DFT results

With WC, we obtain for GaCuTeS [No. 9] (remark: doubtful: it includes the strain energy of another functional's geometry) a mixing energy relative to CuGaTe$_{2}$ and CuGaS$_{2}$ in the I$\bar{4}$2d structure of 29.12 meV per atom.